DFT results

We ran RPBE on r2SCAN geometries on Zn at an Cu site in a-Cu$_{50}$Zr$_{50}$ (unweighted average over sites) (remark: the same calculation in r2SCAN missed its lab check; a learned potential made the glass; some hops end in hardly any well; only 1 site gave a value; sites were chosen for an easy hop of the host's atom) and found that its activation energy of the vacancy hop relative to Cu's own (barrier difference less binding) is -0.24 eV.